Computed values

compound & space group & system & functional & QTAIM atomic charge q(Ag) [e] & closest Ag-Cu contact [Å] & vertical position of Ag with respect to the outermost host atom (positive outward) [Å] \\
\hline
cubic copper & #225 & cleavage through a sheet of Ag on Cu sites in the (100) plane, Γ_Ag = 3.92 nm⁻² (1 per 4 primitive 2D cells), cell charge q = 0, cut between atomic planes spaced by 1.79 Å, post-cleavage state with Ag on the geometry-optimized surface & r²SCAN & -0.09 & 2.552 & 0.34 \\